{"compound": "monoclinic Na2BiFeO4", "space_group": "P2/m", "method": "DFT-PBEsol", "total magnetic moment per atom [Bohr magnetons per atom]": 0.00}
{"compound": "matlockite-type BaFCl", "space_group": "P4/nmm", "system": "on the lattice of BaFBr", "method": "PBEsol+D3", "min. optical phonon freq. at Γ (imag. as negative) [cm⁻¹]": 75.16}